Simulation summary

Formula	Symmetry	Functional	Calculated optical gap by G0W0 and the Bethe-Salpeter equation [eV]	Energy of the lowest direct exciton by G0W0 and the Bethe-Salpeter equation [eV]	Calculated binding energy of the exciton that the optical gap counts [eV]
TlBaF5	Pnma	G0W0 with the Bethe-Salpeter equation (from r2SCAN)	4.90	4.90	0.92
trigonal GaGeO3	P-31m, no. 162	G0W0 with the Bethe-Salpeter equation (from r2SCAN)	4.48	4.55	0.28
monoclinic ScMoO4F	C2/c, no. 15	G0W0 with the Bethe-Salpeter equation (from r2SCAN)	4.68	4.76	1.97